{"formula": "α-cristobalite SiO2(101) surface with 4.9 single silanol groups per nm²", "case": "band of the O-H stretch of weakly hydrogen-bonded OH bonded to Mo and Si (one mode per cell) at the reacting site after the step O-MoOCl3* + H → O-MoOCl2* + HCl (earlier: MoOCl4 binds at O-H and loses Cl as HCl), 1.6 nm² cell", "xc": "PBEsol", "remark": "not checked against measurements; the product may have lower forms", "IR intensity per cell from the dynamic dipole normal to the surface [km/mol]": 1.8}